Task: estimate the PBEsol result for MgPbSSe (P-6m2) (+0.8% biaxial strain in the (0001) plane) (remark: doubtful).
Answer: mean electronic relative permittivity 10.54 and long-wavelength refractive index (mean over directions) 3.247

Q: What does HSE06 give for CrFe3S6 (R-3, no. 148)?
A: The calculated band gap is 0.00 eV.

Q: What does WC give for Mg3P2O8 (Cmce) (remark: doubtful: it includes the strain energy of another functional's geometry)?
A: The energy of formation is -2.59 eV/atom.
As measured, Mg3P2O8 (P21/c) has a formation enthalpy of -3780.7 kJ/mol (298 K).

Task: estimate the mBEEF result for Na2AlH5 (P4/mmm).
Answer: energy of formation -0.21 eV/atom